First-principles data

GGA-PBEsol gives RuRh5Al6(001) surface [Immm, No. 71] (18.9 Å thick) a surface energy per unit area of 2.30 J/m².
HSE gives PbSnSTe(010) surface [P21/m, No. 11] (8.6 Å thick) a surface energy per unit area of 0.13 J/m².
GGA-PBEsol gives Cu5Al2Si(100) surface [I4/mmm, No. 139] (7.5 Å thick) (remark: doubtful: the cells may differ in a second way, such as a distortion that only some of them made, so their differences needn't come from the stated change) a surface energy per unit area of 1.39 J/m².
HSE predicts that BaPt2As2(100) surface [I4/mmm, No. 139] (6.7 Å thick) (remark: doubtful: it includes the strain energy of another functional's geometry) has a surface energy per unit area of 0.87 J/m².
mBEEF gives CaZn(110) surface [Pm-3m, No. 221] (20.4 Å thick) (remark: doubtful: it includes the strain energy of another functional's geometry) a surface energy per unit area of 0.70 J/m².
SOGGA gives MnCoZn2(100) surface [I4/mmm, No. 139] (3.6 Å thick) (remark: doubtful: it includes the strain energy of another functional's geometry) a surface energy per unit area of 1.95 J/m².
SevenNet-0 (machine-learned potential) predicts that the (100) surface of MnAuAg [I4mm] (8.3 Å film) has a surface energy per unit area of 1.12 J/m².
r²SCAN predicts that Co2PdNi4(11-20) surface [R-3m, No. 166] (6.3 Å thick) has a surface energy per unit area of 2.11 J/m².
rigid-ion Morse (force field) predicts that SrSnO3(11-20) surface [R-3c, No. 167] (11.5 Å thick) (remark: doubtful) has a surface energy per unit area of 1.70 J/m².
r2SCAN+rVV10 predicts that CaZn2GaAl(100) surface [Imm2, No. 44] (12.2 Å thick) (remark: doubtful: it includes the strain energy of another functional's geometry) has a surface energy per unit area of 1.30 J/m².
optPBE-vdW gives the (010) surface of Mo2Co3Si4 [Imm2] (11.6 Å film) (remark: doubtful: it includes the strain energy of another functional's geometry) a surface energy per unit area of 2.30 J/m².
HSE gives Sc6SeS5(010) surface [C2/m, No. 12] (16.5 Å thick) (remark: doubtful: it includes the strain energy of another functional's geometry) a surface energy per unit area of 1.01 J/m².